DFT results

Formula	Space group	Method	ΔHf [eV/atom]	lab value
LaNi intermetallic	Pnma	r2SCAN meta-GGA	-0.26	LaNi (CrB type, Cmcm): formation enthalpy -49.6 kJ/mol, or -0.257 eV/atom